Relaxed structures from a DFT study of an adlayer of dmap on Al/Cu-terminated η2-CuAl(001) (axes b < c < a)

They can include metastable forms and reference structures, such as a clean host or a free molecule. Learned potentials proposed many of the starting structures, and made any amorphous part.

A slab (Al72C15Cu66H36N3O3), relaxed in rev-vdW-DF2 with the first 96 atoms held:
195
Lattice="12.7364 0 0 -3.9308 11.6078 0 0 0 32.5" pbc="T T F"
Al 2.988 1.012 6
Al 9.356 1.012 6
Cu 0.957 2.48 6.026
Cu 7.325 2.48 6.026
Al 1.677 4.881 6
Al 8.045 4.881 6
Cu -0.354 6.35 6.026
Cu 6.015 6.35 6.026
Al 0.367 8.75 6
Al 6.735 8.75 6
Cu -1.664 10.219 6.026
Cu 4.704 10.219 6.026
Al 0.236 0.08 6.053
Al 6.604 0.08 6.053
Al -1.074 3.949 6.053
Al 5.294 3.949 6.053
Al -2.385 7.819 6.053
Al 3.984 7.819 6.053
Cu 3.058 3.192 7.314
Cu 9.426 3.192 7.314
Cu 1.748 7.061 7.314
Cu 8.116 7.061 7.314
Cu 0.438 10.931 7.314
Cu 6.806 10.931 7.314
Cu 5.284 1.789 7.399
Cu 11.652 1.789 7.399
Cu 3.973 5.659 7.399
Cu 10.341 5.659 7.399
Cu 2.663 9.528 7.399
Cu 9.031 9.528 7.399
Al 0.909 2.464 8.638
Al 7.277 2.464 8.638
Al -0.401 6.334 8.638
Al 5.967 6.334 8.638
Al -1.711 10.203 8.638
Al 4.657 10.203 8.638
Al 3.487 1.181 8.86
Al 9.855 1.181 8.86
Al 2.177 5.05 8.86
Al 8.545 5.05 8.86
Al 0.866 8.919 8.86
Al 7.235 8.919 8.86
Al 4.754 3.767 9.083
Al 11.123 3.767 9.083
Al 3.444 7.636 9.083
Al 9.812 7.636 9.083
Al 2.134 11.505 9.083
Al 8.502 11.505 9.083
Cu 1.69 0.572 10.321
Cu 8.059 0.572 10.321
Cu 0.38 4.442 10.321
Cu 6.748 4.442 10.321
Cu -0.93 8.311 10.321
Cu 5.438 8.311 10.321
Cu 2.605 3.039 10.406
Cu 8.974 3.039 10.406
Cu 1.295 6.908 10.406
Cu 7.663 6.908 10.406
Cu -0.015 10.777 10.406
Cu 6.353 10.777 10.406
Al 3.986 1.35 11.72
Al 10.354 1.35 11.72
Al 0.37 2.282 11.668
Al 6.738 2.282 11.668
Cu 4.707 3.75 11.694
Cu 11.075 3.75 11.694
Al 2.676 5.219 11.72
Al 9.044 5.219 11.72
Al -0.941 6.151 11.668
Al 5.427 6.151 11.668
Cu 3.397 7.62 11.694
Cu 9.765 7.62 11.694
Al 1.366 9.088 11.72
Al 7.734 9.088 11.72
Al -2.251 10.02 11.668
Al 4.117 10.02 11.668
Cu 2.086 11.489 11.694
Cu 8.455 11.489 11.694
Cu 1.75 0.593 12.982
Cu 8.119 0.593 12.982
Cu 0.44 4.462 12.982
Cu 6.808 4.462 12.982
Cu -0.87 8.331 12.982
Cu 5.498 8.331 12.982
Cu 2.666 3.059 13.067
Cu 9.034 3.059 13.067
Cu 1.355 6.928 13.067
Cu 7.723 6.928 13.067
Cu 0.045 10.798 13.067
Cu 6.413 10.798 13.067
Al 4.659 3.734 14.305
Al 11.028 3.734 14.305
Al 3.349 7.604 14.305
Al 9.717 7.604 14.305
Al 2.039 11.473 14.305
Al 8.407 11.473 14.305
Al 7.201 2.433 14.53
Al -0.422 6.309 14.635
Al 5.948 6.326 14.613
Al -1.739 10.19 14.587
Al 4.629 10.197 14.593
Al 3.448 1.173 14.704
Al 0.871 2.476 14.657
Al 8.509 5.004 14.706
Al 0.833 8.908 14.705
Al 7.206 8.913 14.701
Al 9.789 1.188 14.775
Al 2.11 5.025 14.753
Cu 4.097 5.693 16.047
Cu 5.433 1.838 16.052
Cu 11.752 1.898 16.149
Cu 10.472 5.673 16.056
Cu 2.821 9.558 16.074
Cu 9.183 9.599 16.063
Cu 1.192 0.42 16.17
Cu 7.58 0.363 16.229
Cu 6.208 4.294 16.191
Cu -1.443 8.134 16.189
Cu 4.945 8.133 16.164
Cu -0.144 4.255 16.292
Al 8.936 7.35 17.024
Al 1.248 11.195 17.007
Al 3.917 3.474 17.142
Al 2.548 7.3 17.052
Al 7.647 11.239 17.082
Cu 3.301 1.106 17.165
Al 7.726 2.635 17.223
Cu 8.307 5.015 17.156
Cu 0.655 8.826 17.164
Cu 7.04 8.874 17.16
Cu 9.665 1.14 17.294
Cu 1.963 4.928 17.259
Al -1.405 10.308 17.506
Al 4.993 10.258 17.55
Al 10.392 3.649 17.558
Al -0.145 6.423 17.609
Al 6.214 6.429 17.588
Al 1.213 2.499 17.687
H 0.155 0.102 19.217
O -0.8 6.464 19.243
O 5.82 6.516 19.32
O 0.887 2.028 19.383
H 3.875 7.94 19.367
H 6.631 8.419 19.439
H 2.469 9.847 19.394
H 2.896 0.663 19.644
H 9.037 9.649 19.611
N -1.655 10.267 19.646
H 3.143 11.489 19.625
H -2.488 8.344 19.739
N 4.556 9.909 19.668
N 10.341 4.052 19.781
H 8.377 4.854 19.773
H 9.69 6.066 19.764
H -0.19 8.74 19.826
C 0.748 0.742 19.921
H -0.315 3.683 19.887
H 10.463 1.953 19.95
H 8.809 2.606 19.951
C 5.934 7.741 19.999
H 0.425 10.423 19.974
C 3.204 10.44 19.954
C 2.12 0.063 20.149
C 4.562 8.458 20.055
C -2.748 9.36 20.075
H 9.372 0.128 20.205
C 9.371 5.101 20.173
H 1.508 5.31 20.179
C -0.395 9.742 20.231
C 9.832 2.772 20.317
H 6.553 10.349 20.256
C -1.053 4.312 20.403
C -0.6 5.778 20.448
C 5.529 10.677 20.476
C 0.86 5.821 20.909
H 1.195 6.866 20.993
H 2.992 10.376 21.038
H 11.733 1.207 21.147
H 4.129 8.383 21.073
H 2.353 0.055 21.232
H -1.21 6.299 21.22
H -2.842 9.364 21.177
C 0.006 0.804 21.259
H 9.311 5.158 21.277
H 7.52 7.047 21.293
H -0.497 9.69 21.331
H 9.831 2.79 21.424
C 6.521 7.496 21.387
H -1.094 3.96 21.454
H 5.317 10.549 21.553
H 8.737 11.411 21.714
H 0.986 5.333 21.89
H 5.88 6.795 21.944
H 0.563 1.456 21.951
H 6.609 8.428 21.968

A slab (Al72C20Cu66H48N4O4), relaxed in rev-vdW-DF2 with the first 96 atoms held:
214
Lattice="12.7364 0 0 -3.9308 11.6078 0 0 0 32.5" pbc="T T F"
Al 2.988 1.012 6
Al 9.356 1.012 6
Cu 0.957 2.48 6.026
Cu 7.325 2.48 6.026
Al 1.677 4.881 6
Al 8.045 4.881 6
Cu -0.354 6.35 6.026
Cu 6.015 6.35 6.026
Al 0.367 8.75 6
Al 6.735 8.75 6
Cu -1.664 10.219 6.026
Cu 4.704 10.219 6.026
Al 0.236 0.08 6.053
Al 6.604 0.08 6.053
Al -1.074 3.949 6.053
Al 5.294 3.949 6.053
Al -2.385 7.819 6.053
Al 3.984 7.819 6.053
Cu 3.058 3.192 7.314
Cu 9.426 3.192 7.314
Cu 1.748 7.061 7.314
Cu 8.116 7.061 7.314
Cu 0.438 10.931 7.314
Cu 6.806 10.931 7.314
Cu 5.284 1.789 7.399
Cu 11.652 1.789 7.399
Cu 3.973 5.659 7.399
Cu 10.341 5.659 7.399
Cu 2.663 9.528 7.399
Cu 9.031 9.528 7.399
Al 0.909 2.464 8.638
Al 7.277 2.464 8.638
Al -0.401 6.334 8.638
Al 5.967 6.334 8.638
Al -1.711 10.203 8.638
Al 4.657 10.203 8.638
Al 3.487 1.181 8.86
Al 9.855 1.181 8.86
Al 2.177 5.05 8.86
Al 8.545 5.05 8.86
Al 0.866 8.919 8.86
Al 7.235 8.919 8.86
Al 4.754 3.767 9.083
Al 11.123 3.767 9.083
Al 3.444 7.636 9.083
Al 9.812 7.636 9.083
Al 2.134 11.505 9.083
Al 8.502 11.505 9.083
Cu 1.69 0.572 10.321
Cu 8.059 0.572 10.321
Cu 0.38 4.442 10.321
Cu 6.748 4.442 10.321
Cu -0.93 8.311 10.321
Cu 5.438 8.311 10.321
Cu 2.605 3.039 10.406
Cu 8.974 3.039 10.406
Cu 1.295 6.908 10.406
Cu 7.663 6.908 10.406
Cu -0.015 10.777 10.406
Cu 6.353 10.777 10.406
Al 3.986 1.35 11.72
Al 10.354 1.35 11.72
Al 0.37 2.282 11.668
Al 6.738 2.282 11.668
Cu 4.707 3.75 11.694
Cu 11.075 3.75 11.694
Al 2.676 5.219 11.72
Al 9.044 5.219 11.72
Al -0.941 6.151 11.668
Al 5.427 6.151 11.668
Cu 3.397 7.62 11.694
Cu 9.765 7.62 11.694
Al 1.366 9.088 11.72
Al 7.734 9.088 11.72
Al -2.251 10.02 11.668
Al 4.117 10.02 11.668
Cu 2.086 11.489 11.694
Cu 8.455 11.489 11.694
Cu 1.75 0.593 12.982
Cu 8.119 0.593 12.982
Cu 0.44 4.462 12.982
Cu 6.808 4.462 12.982
Cu -0.87 8.331 12.982
Cu 5.498 8.331 12.982
Cu 2.666 3.059 13.067
Cu 9.034 3.059 13.067
Cu 1.355 6.928 13.067
Cu 7.723 6.928 13.067
Cu 0.045 10.798 13.067
Cu 6.413 10.798 13.067
Al 4.659 3.734 14.305
Al 11.028 3.734 14.305
Al 3.349 7.604 14.305
Al 9.717 7.604 14.305
Al 2.039 11.473 14.305
Al 8.407 11.473 14.305
Al 0.821 2.426 14.505
Al 7.19 2.426 14.505
Al -0.497 6.311 14.491
Al 5.871 6.311 14.491
Al -1.727 10.194 14.597
Al 4.641 10.194 14.597
Al 3.462 1.196 14.721
Al 9.83 1.196 14.72
Al 2.144 5.045 14.705
Al 8.512 5.045 14.704
Al 0.862 8.885 14.729
Al 7.231 8.885 14.728
Cu 1.269 0.398 16.136
Cu 7.637 0.398 16.136
Cu 5.469 1.847 16.116
Cu 11.837 1.847 16.116
Cu -0.07 4.288 16.112
Cu 6.298 4.288 16.112
Cu 4.144 5.723 16.061
Cu 10.512 5.723 16.06
Cu -1.38 8.191 16.141
Cu 4.988 8.191 16.141
Cu 2.848 9.599 16.148
Cu 9.216 9.6 16.148
Al 1.504 2.62 17.128
Al 7.872 2.62 17.129
Cu 8.439 4.983 17.15
Al 0.193 6.567 17.099
Al 6.561 6.567 17.099
Cu 3.415 1.082 17.188
Cu 9.783 1.083 17.187
Cu 2.071 4.984 17.151
Cu 0.72 8.994 17.189
Cu 7.088 8.994 17.189
Al 4.172 3.59 17.459
Al 10.54 3.59 17.459
Al 2.851 7.439 17.467
Al 9.218 7.439 17.467
Al -1.383 10.325 17.547
Al 4.985 10.326 17.547
Al 1.619 11.345 17.607
Al 7.987 11.345 17.606
O 3.188 7.285 19.221
O 9.552 7.284 19.22
O 5.843 0.111 19.322
O 12.21 0.111 19.322
H 2.457 5.349 19.299
H 8.823 5.347 19.296
H -1.186 5.945 19.312
H 5.185 5.944 19.312
H 0.319 4.121 19.388
H 6.689 4.117 19.39
H -0.299 2.445 19.611
H 6.068 2.443 19.612
N 4.591 3.959 19.613
N 10.958 3.959 19.613
H 2.472 0.727 19.683
H 8.839 0.728 19.684
H 0.196 9.134 19.707
H 6.567 9.138 19.707
N -1.622 10.237 19.72
N 4.747 10.238 19.72
C -0.404 3.495 19.929
C 5.964 3.493 19.93
C 3.103 6.053 19.889
C 9.468 6.052 19.888
H -1.306 8.162 19.882
H 5.067 8.163 19.881
H 2.824 9.343 19.91
H 9.191 9.344 19.909
H 0.076 11.472 19.88
H 6.444 11.474 19.879
C 4.504 5.403 19.991
C 10.869 5.404 19.99
H 3.865 2.098 20.223
H 10.237 2.097 20.223
H 2.618 3.373 20.161
H 8.987 3.37 20.16
C -0.799 9.087 20.177
C 5.572 9.089 20.177
C -0.977 11.48 20.173
C 5.391 11.481 20.173
C 3.66 3.152 20.429
C 10.029 3.151 20.428
C -2.954 10.128 20.4
C 3.416 10.128 20.401
C -3.751 11.426 20.493
C 2.618 11.425 20.494
H 0.862 0.664 20.695
H 7.23 0.663 20.697
H -0.224 3.577 21.019
H 6.144 3.573 21.021
H -1.466 5.506 21.021
H 4.906 5.506 21.021
H 1.439 6.705 21.101
H 7.802 6.701 21.098
C 2.44 6.269 21.248
C 8.802 6.265 21.247
H -0.693 9.125 21.278
H 5.677 9.127 21.278
H -1.06 11.573 21.273
H 5.308 11.574 21.273
H -2.738 9.781 21.43
H 3.632 9.78 21.43
H 3.823 3.355 21.505
H 10.192 3.354 21.504
H 5.034 0.634 21.839
H 11.403 0.635 21.839
H 2.335 5.329 21.813
H 8.696 5.324 21.809
H 1.099 10.457 21.773
H 7.468 10.458 21.774
C 1.739 11.35 21.755
C 8.107 11.351 21.755
H 3.036 6.972 21.853
H 9.397 6.968 21.854
H 2.395 11.319 22.639
H 8.763 11.32 22.638

A slab (Al72C20Cu66H48N4O4), relaxed in rev-vdW-DF2 with the first 96 atoms held:
214
Lattice="12.7364 0 0 -3.9308 11.6078 0 0 0 32.5" pbc="T T F"
Al 2.988 1.012 6
Al 9.356 1.012 6
Cu 0.957 2.48 6.026
Cu 7.325 2.48 6.026
Al 1.677 4.881 6
Al 8.045 4.881 6
Cu -0.354 6.35 6.026
Cu 6.015 6.35 6.026
Al 0.367 8.75 6
Al 6.735 8.75 6
Cu -1.664 10.219 6.026
Cu 4.704 10.219 6.026
Al 0.236 0.08 6.053
Al 6.604 0.08 6.053
Al -1.074 3.949 6.053
Al 5.294 3.949 6.053
Al -2.385 7.819 6.053
Al 3.984 7.819 6.053
Cu 3.058 3.192 7.314
Cu 9.426 3.192 7.314
Cu 1.748 7.061 7.314
Cu 8.116 7.061 7.314
Cu 0.438 10.931 7.314
Cu 6.806 10.931 7.314
Cu 5.284 1.789 7.399
Cu 11.652 1.789 7.399
Cu 3.973 5.659 7.399
Cu 10.341 5.659 7.399
Cu 2.663 9.528 7.399
Cu 9.031 9.528 7.399
Al 0.909 2.464 8.638
Al 7.277 2.464 8.638
Al -0.401 6.334 8.638
Al 5.967 6.334 8.638
Al -1.711 10.203 8.638
Al 4.657 10.203 8.638
Al 3.487 1.181 8.86
Al 9.855 1.181 8.86
Al 2.177 5.05 8.86
Al 8.545 5.05 8.86
Al 0.866 8.919 8.86
Al 7.235 8.919 8.86
Al 4.754 3.767 9.083
Al 11.123 3.767 9.083
Al 3.444 7.636 9.083
Al 9.812 7.636 9.083
Al 2.134 11.505 9.083
Al 8.502 11.505 9.083
Cu 1.69 0.572 10.321
Cu 8.059 0.572 10.321
Cu 0.38 4.442 10.321
Cu 6.748 4.442 10.321
Cu -0.93 8.311 10.321
Cu 5.438 8.311 10.321
Cu 2.605 3.039 10.406
Cu 8.974 3.039 10.406
Cu 1.295 6.908 10.406
Cu 7.663 6.908 10.406
Cu -0.015 10.777 10.406
Cu 6.353 10.777 10.406
Al 3.986 1.35 11.72
Al 10.354 1.35 11.72
Al 0.37 2.282 11.668
Al 6.738 2.282 11.668
Cu 4.707 3.75 11.694
Cu 11.075 3.75 11.694
Al 2.676 5.219 11.72
Al 9.044 5.219 11.72
Al -0.941 6.151 11.668
Al 5.427 6.151 11.668
Cu 3.397 7.62 11.694
Cu 9.765 7.62 11.694
Al 1.366 9.088 11.72
Al 7.734 9.088 11.72
Al -2.251 10.02 11.668
Al 4.117 10.02 11.668
Cu 2.086 11.489 11.694
Cu 8.455 11.489 11.694
Cu 1.75 0.593 12.982
Cu 8.119 0.593 12.982
Cu 0.44 4.462 12.982
Cu 6.808 4.462 12.982
Cu -0.87 8.331 12.982
Cu 5.498 8.331 12.982
Cu 2.666 3.059 13.067
Cu 9.034 3.059 13.067
Cu 1.355 6.928 13.067
Cu 7.723 6.928 13.067
Cu 0.045 10.798 13.067
Cu 6.413 10.798 13.067
Al 4.659 3.734 14.305
Al 11.028 3.734 14.305
Al 3.349 7.604 14.305
Al 9.717 7.604 14.305
Al 2.039 11.473 14.305
Al 8.407 11.473 14.305
Al 0.82 2.414 14.497
Al 7.188 2.414 14.497
Al -0.509 6.318 14.48
Al 5.859 6.318 14.48
Al -1.714 10.192 14.622
Al 4.655 10.192 14.622
Al 3.446 1.193 14.74
Al 9.815 1.193 14.74
Al 2.147 5.05 14.686
Al 8.515 5.05 14.686
Al 0.866 8.882 14.725
Al 7.235 8.882 14.725
Cu 5.461 1.842 16.102
Cu 11.829 1.842 16.102
Cu -0.079 4.28 16.083
Cu 6.29 4.28 16.083
Cu 4.138 5.732 16.058
Cu 10.507 5.732 16.058
Cu 1.27 0.37 16.171
Cu 7.639 0.37 16.171
Cu -1.393 8.207 16.191
Cu 4.975 8.207 16.191
Cu 2.862 9.597 16.166
Cu 9.231 9.597 16.166
Al 1.482 2.611 17.114
Al 7.85 2.611 17.114
Cu 2.053 4.967 17.113
Cu 8.421 4.967 17.113
Al 0.164 6.54 17.079
Al 6.532 6.54 17.079
Cu 3.399 1.116 17.224
Cu 9.767 1.116 17.224
Cu 0.752 8.943 17.176
Cu 7.12 8.944 17.176
Al 4.15 3.591 17.42
Al 10.518 3.591 17.42
Al 2.808 7.406 17.465
Al 9.176 7.406 17.465
Al -1.22 10.369 17.638
Al 5.148 10.369 17.638
Al 1.565 11.34 17.576
Al 7.933 11.34 17.576
O 2.984 7.209 19.24
O 9.351 7.209 19.24
O 5.809 0.076 19.293
O 12.178 0.078 19.293
H 0.242 4.234 19.288
H 6.611 4.233 19.288
H 2.337 5.24 19.255
H 8.704 5.24 19.255
H -1.331 5.937 19.299
H 5.037 5.937 19.298
H -0.262 2.522 19.504
H 6.106 2.522 19.504
N 4.536 3.933 19.545
N 10.904 3.934 19.545
H -1.476 7.95 19.555
H 4.893 7.951 19.556
H 2.932 9.481 19.59
H 9.3 9.482 19.588
H 1.358 0.623 19.712
H 7.725 0.624 19.714
C -0.429 3.559 19.835
C 5.939 3.558 19.835
N -1.415 10.037 19.844
N 4.953 10.038 19.845
C 2.95 5.956 19.87
C 9.318 5.956 19.87
H 0.164 8.631 19.851
H 6.533 8.633 19.852
H 3.886 2.005 20.025
H 10.254 2.005 20.026
C 4.374 5.359 19.962
C 10.742 5.359 19.963
H 2.604 3.245 20.11
H 8.972 3.245 20.111
C -0.9 8.678 20.127
C 5.469 8.68 20.127
C -3.378 11.591 20.138
C 2.989 11.591 20.139
C -2.845 10.142 20.235
C 3.523 10.143 20.236
C 3.66 3.035 20.328
C 10.028 3.036 20.328
H 0.43 10.872 20.415
H 6.798 10.875 20.413
H 2.996 0.371 20.575
H 9.362 0.372 20.575
C -0.621 10.941 20.703
C 5.747 10.942 20.702
H -0.235 3.645 20.921
H 6.133 3.644 20.921
H -1.601 5.454 20.996
H 4.768 5.454 20.995
H 1.255 6.487 21.099
H 7.622 6.487 21.099
C 2.276 6.1 21.232
C 8.644 6.1 21.232
H -1.012 8.462 21.208
H 5.357 8.463 21.209
H -2.943 9.756 21.271
H 3.426 9.757 21.273
H 3.854 3.16 21.41
H 10.222 3.161 21.41
C 0.203 0.498 21.541
C 6.568 0.497 21.542
H -0.265 1.489 21.499
H 6.099 1.487 21.5
H 2.223 5.14 21.77
H 8.591 5.14 21.77
H -0.763 10.649 21.761
H 5.607 10.65 21.761
H 2.837 6.818 21.854
H 9.204 6.818 21.854
H 1.938 11.415 22.04
H 8.309 11.418 22.04
H 1.106 0.564 22.167
H 7.471 0.564 22.168

A slab (Al72C25Cu66H60N5O5), relaxed in rev-vdW-DF2 with the first 96 atoms held:
233
Lattice="12.7364 0 0 -3.9308 11.6078 0 0 0 32.5" pbc="T T F"
Al 2.988 1.012 6
Al 9.356 1.012 6
Cu 0.957 2.48 6.026
Cu 7.325 2.48 6.026
Al 1.677 4.881 6
Al 8.045 4.881 6
Cu -0.354 6.35 6.026
Cu 6.015 6.35 6.026
Al 0.367 8.75 6
Al 6.735 8.75 6
Cu -1.664 10.219 6.026
Cu 4.704 10.219 6.026
Al 0.236 0.08 6.053
Al 6.604 0.08 6.053
Al -1.074 3.949 6.053
Al 5.294 3.949 6.053
Al -2.385 7.819 6.053
Al 3.984 7.819 6.053
Cu 3.058 3.192 7.314
Cu 9.426 3.192 7.314
Cu 1.748 7.061 7.314
Cu 8.116 7.061 7.314
Cu 0.438 10.931 7.314
Cu 6.806 10.931 7.314
Cu 5.284 1.789 7.399
Cu 11.652 1.789 7.399
Cu 3.973 5.659 7.399
Cu 10.341 5.659 7.399
Cu 2.663 9.528 7.399
Cu 9.031 9.528 7.399
Al 0.909 2.464 8.638
Al 7.277 2.464 8.638
Al -0.401 6.334 8.638
Al 5.967 6.334 8.638
Al -1.711 10.203 8.638
Al 4.657 10.203 8.638
Al 3.487 1.181 8.86
Al 9.855 1.181 8.86
Al 2.177 5.05 8.86
Al 8.545 5.05 8.86
Al 0.866 8.919 8.86
Al 7.235 8.919 8.86
Al 4.754 3.767 9.083
Al 11.123 3.767 9.083
Al 3.444 7.636 9.083
Al 9.812 7.636 9.083
Al 2.134 11.505 9.083
Al 8.502 11.505 9.083
Cu 1.69 0.572 10.321
Cu 8.059 0.572 10.321
Cu 0.38 4.442 10.321
Cu 6.748 4.442 10.321
Cu -0.93 8.311 10.321
Cu 5.438 8.311 10.321
Cu 2.605 3.039 10.406
Cu 8.974 3.039 10.406
Cu 1.295 6.908 10.406
Cu 7.663 6.908 10.406
Cu -0.015 10.777 10.406
Cu 6.353 10.777 10.406
Al 3.986 1.35 11.72
Al 10.354 1.35 11.72
Al 0.37 2.282 11.668
Al 6.738 2.282 11.668
Cu 4.707 3.75 11.694
Cu 11.075 3.75 11.694
Al 2.676 5.219 11.72
Al 9.044 5.219 11.72
Al -0.941 6.151 11.668
Al 5.427 6.151 11.668
Cu 3.397 7.62 11.694
Cu 9.765 7.62 11.694
Al 1.366 9.088 11.72
Al 7.734 9.088 11.72
Al -2.251 10.02 11.668
Al 4.117 10.02 11.668
Cu 2.086 11.489 11.694
Cu 8.455 11.489 11.694
Cu 1.75 0.593 12.982
Cu 8.119 0.593 12.982
Cu 0.44 4.462 12.982
Cu 6.808 4.462 12.982
Cu -0.87 8.331 12.982
Cu 5.498 8.331 12.982
Cu 2.666 3.059 13.067
Cu 9.034 3.059 13.067
Cu 1.355 6.928 13.067
Cu 7.723 6.928 13.067
Cu 0.045 10.798 13.067
Cu 6.413 10.798 13.067
Al 4.659 3.734 14.305
Al 11.028 3.734 14.305
Al 3.349 7.604 14.305
Al 9.717 7.604 14.305
Al 2.039 11.473 14.305
Al 8.407 11.473 14.305
Al 0.794 2.408 14.462
Al 7.178 2.467 14.522
Al -0.512 6.314 14.465
Al 4.566 10.145 14.494
Al 5.979 6.331 14.642
Al -1.713 10.205 14.622
Al 3.449 1.207 14.737
Al 9.829 1.159 14.714
Al 2.153 5.048 14.685
Al 8.524 5.015 14.697
Al 0.865 8.878 14.722
Al 7.216 8.95 14.718
Cu 10.507 5.726 16.036
Cu 7.629 0.43 16.066
Cu 11.835 1.833 16.087
Cu 5.464 1.872 16.143
Cu -0.083 4.287 16.073
Cu 4.129 5.734 16.076
Cu 2.863 9.588 16.126
Cu 1.263 0.368 16.187
Cu 6.241 4.35 16.248
Cu 5.022 8.107 16.18
Cu -1.381 8.212 16.166
Cu 9.246 9.569 16.164
Al 1.539 2.624 17.012
Al 0.198 6.582 17.029
Cu 2.035 4.998 17.11
Cu 8.41 5.02 17.13
Al 5.247 10.371 17.107
Cu 3.441 1.078 17.212
Cu 9.75 1.16 17.178
Al 7.799 2.659 17.166
Cu 7.181 8.799 17.154
Cu 0.746 8.987 17.175
Al 10.487 3.594 17.393
Al 4.109 3.628 17.496
Al 2.872 7.455 17.527
Al 7.908 11.285 17.522
Al 9.264 7.34 17.559
Al -1.291 10.393 17.642
Al 1.655 11.319 17.639
Al 6.458 6.495 17.745
H 2.023 5.353 19.149
H -0.963 5.741 19.141
H 0.293 3.718 19.156
H -0.532 2.126 19.324
O 3.044 7.174 19.27
O 9.773 7.201 19.261
O 8.014 11.37 19.282
H 8.33 0.825 19.377
O 2.091 11.474 19.351
N 10.954 3.828 19.454
O 6.368 6.418 19.516
H 6.914 9.121 19.461
H 3.181 1.908 19.59
N 4.114 3.787 19.62
H -1.202 8.125 19.597
H 5.6 2.264 19.687
C -0.483 3.158 19.696
H 6.227 3.963 19.733
H 0.314 9.089 19.725
H 3.526 10.006 19.696
H 9.348 9.309 19.768
N -1.472 10.213 19.832
H 0.937 0.63 19.928
C -1.598 5.246 19.897
C 2.653 5.956 19.87
H 2.095 3.27 19.957
H 8.932 3.466 20.041
H 5.228 8.802 19.986
H 10.016 2.053 20.065
C 3.094 2.858 20.131
C 5.442 3.279 20.082
H 8.976 5.495 20.074
H 4.766 5.718 20.065
C -0.715 8.965 20.098
C 9.887 6.121 20.155
C 3.113 10.919 20.173
C -3.69 11.424 20.225
H 0.2 11.475 20.222
C 9.946 3.124 20.285
C 3.878 5.12 20.272
C 6.286 8.736 20.28
C -2.88 10.104 20.325
C 8.141 0.352 20.352
C 6.632 7.291 20.606
C -0.787 11.248 20.645
H 2.539 0.541 20.702
H 5.164 11.527 20.686
H -0.257 3.161 20.779
H -1.005 5.193 20.828
H 0.903 6.86 20.769
H 7.712 7.238 20.81
H 7.822 1.135 21.064
C 1.778 6.271 21.08
H 6.455 9.391 21.149
H 3.245 2.702 21.216
H 5.458 3.257 21.185
H -0.682 8.79 21.189
H 1.575 9.882 21.21
H 10.156 3.295 21.357
H 3.856 4.911 21.354
H -2.823 9.777 21.383
H 11.739 1.038 21.537
C 2.438 10.498 21.494
C 12.39 0.156 21.598
H 1.435 5.352 21.584
C 10.026 6.635 21.6
H 7.793 5.082 21.716
H -1.73 7.109 21.742
H -0.662 10.859 21.673
H 2.36 6.872 21.795
H 4.814 7.251 21.787
C 5.874 6.971 21.916
H 9.252 7.368 21.858
H 7.854 10.921 21.968
H 2.034 11.427 21.975
H 0.451 0.352 22.333
H 9.962 5.796 22.308
N 5.918 5.62 22.461
N 3.199 9.703 22.458
H 5.037 10.753 22.47
C 7.251 5.103 22.67
H 6.289 7.694 22.665
H 1.491 8.567 22.946
H 7.191 4.072 23.054
C 4.247 10.434 23.156
H 7.841 5.706 23.401
C 2.281 9.146 23.445
H 4.099 5.878 23.48
C 5.131 5.547 23.677
H 3.852 11.339 23.678
H 4.702 9.777 23.912
H 5.101 4.509 24.046
H 2.826 8.477 24.128
H 1.79 9.938 24.06
H 5.541 6.19 24.493
